Calculated properties

SnSbTe [P3m1] by r2SCAN meta-GGA -> volume 32.8 Å^3/atom
NiSc₂N₂ [I4/mmm] by r2SCAN meta-GGA -> volume 11.7 Å^3/atom
BeZrN2 [P3m1] by r2SCAN meta-GGA -> volume 10.6 Å^3/atom
CsLi₂As [Pmmn] by r2SCAN+rVV10 -> volume 26.4 Å^3/atom